Calculated properties

With the study of adsorption in the RPA (on RPBE's orbitals and structures), we obtain for the (110) surface of tetragonal NaAg₅In (I-4m2) (sites: 2) a RPA energy of atop CO relative to its most stable non-atop site of -0.22 eV.
Calculations on the (0001) surface of rhombohedral Pt₃GaB (R32) with the study of adsorption in the RPA (on RPBE's orbitals and structures) yield a RPA energy of atop CO relative to its most stable non-atop site of -0.13 eV.